Task: estimate the DFT-r2SCAN result for Ni8Ru (space group I4/mmm).
Answer: magnetisation 0.92 T and spin polarisation at Fermi level -55 %

Q: What does DFT-r2SCAN give for tetragonal PrGdV₂O₈ (space group #119)?
A: The effective density of valence states at 300 K is 5.2e+20 per cm³, the distance to the next valence band of its spin is 0.00 eV and the distance to the valence top of the other spin is 0.01 eV.

Q: What does DFT-r2SCAN give for Cu4AuSb (space group F-43m)?
A: The absorption of a small sphere in water (400 to 700 nm) is 17 μm²/μm³ and the absorption of a small sphere in water (700 to 1350 nm) is 2.4 μm²/μm³.

Task: estimate the DFT-r2SCAN result for tetragonal Pt₉InGa₂ (space group #123).
Answer: states at the Fermi level 0.70 per eV per atom

Q: What does r2SCAN+rVV10 give for monoclinic niobium(V) fluoride (space group #12)?
A: The hole mass (at 18° from [10−1]) is 22 m_e and the hole mass (at 17° from [101]) is 36 m_e.

Task: estimate the DFT-r2SCAN result for monoclinic K₂BiInO₄ (space group #10).
Answer: hole mass (at 2° from a) 0.89 m_e, hole mass (along b) 2.9 m_e and hole mass (at 2° from the normal to the ab plane) 4.6 m_e

Q: What does DFT-r2SCAN give for orthorhombic La₃YSn₂ (space group #72)?
A: The sizes of spin moments (with spin-orbit coupling, Y) is 0.50 μB and the net spin moment (with spin-orbit coupling) is 3.68 μB per formula unit.

Task: estimate the r2SCAN+rVV10 result for triclinic C₁₇H₁₄FIO₂S (space group #2).
Answer: quadrupole coupling size (I) 1805 MHz, highest NQR line (I) 541 MHz, field gradient Vzz (F) 27.1 ×10²¹ V/m² and field gradient's asymmetry (F) 0.18

Q: What does DFT-r2SCAN give for tetragonal NbAu₈ (space group #139)?
A: The resistivity times mean free path along worst axis is 27.1 ×10⁻¹⁶ Ω m².

Task: estimate the r2SCAN+U result for trigonal KPuMo₂O₈ (space group #164).
Answer: quadrupole coupling size (Mo) 0.0094 MHz and highest NQR line (Mo) 0.0028 MHz

Q: What does DFT-r2SCAN give for monoclinic Cu₃O₂(BO₃) (space group #14)?
A: The largest spin moment within a sphere is 0.74 μB, the mean spin splitting in the top 1 eV of filled states is 0.018 eV, the mean spin splitting in the bottom 1 eV of empty states is 0.020 eV and the best other order less best altermagnet is 0.9 meV per magnetic atom.

Q: What does DFT-r2SCAN give for Ta2NiSi2 (space group C2/m)?
A: The reflectance (450 nm) is 48 %, the reflectance (550 nm) is 49 %, the reflectance (633 nm) is 50 % and the reflectance (650 nm) is 51 %.

Task: estimate the r2SCAN+U result for tetragonal Fr₃MoF₇ (space group #127).
Answer: magnetisation 0.095 T

Q: What does r2SCAN+rVV10 give for orthorhombic LiH₆I (space group #71)?
A: The electron mass within layers is 0.83 m_e, the electron density of states mass is 4.1 m_e, the effective density of conduction states at 300 K is 2.1e+20 per cm³, the distance to the next conduction band is 0.54 eV, the hole mass is 2.0 m_e and the hole mass within layers is 1.4 m_e.

Task: estimate the DFT-r2SCAN result for orthorhombic Cu₂Au₆Al (space group #69).
Answer: shear modulus 24.6 GPa, Young's modulus 69.8 GPa, Poisson ratio 0.42, density 15.6 g/cm³, hydrostatic bulk modulus 148 GPa and universal anisotropy index 1.8

Task: estimate the DFT-r2SCAN result for tetragonal Ba₂AgGa₄Ge₃ (space group #115).
Answer: mean Bader basin volume (Ba) 26.3 Å³, mean Bader basin volume (Ag) 23.5 Å³, mean Bader basin volume (Ga) 19.8 Å³ and mean Bader basin volume (Ge) 24.8 Å³